DFT results

When Nb on Al's site in zinc-blende AlP in F-43m is calculated with r2SCAN, the shortest Nb–P bond length, q = +2 is 2.41 angstrom, the Nb dopant offset from the lattice site at q = +2 is 0.08 angstrom, the shortest Nb–P bond length, q = +1 is 2.44 angstrom, the Nb dopant offset from the lattice site at q = +1 is 0.07 angstrom, the shortest Nb–P bond length, q = 0 is 2.46 angstrom and the Nb dopant offset from the lattice site at q = 0 is 0.04 angstrom.